Simulation summary

1. gray As (R-3m), sheet, 4 layers: r2SCAN+D3(BJ) calculated VBM–CBM gap 0.00 eV [lab value: bulk As (grey amorphous): band gap 1.2 eV (300 K)]